We ran rev-vdW-DF2 on the band of the bend of OH bonded to Si (mixed with the motion of the slab's own bonds; the lower in wavenumber of 2 such; one mode per cell) at the reacting site before the step O-H* + SiMe3Cl → O-SiMe2Cl* + CH4 on amorphous SiO2 with 4.1 OH per nm² (1.5 nm² cell) (remark: such values missed their lab check in r2SCAN+rVV10; one small patch, and a learned potential made the glass; less sure, as it couples to atoms that were held) and found that its harmonic wavenumber is 817 cm⁻¹.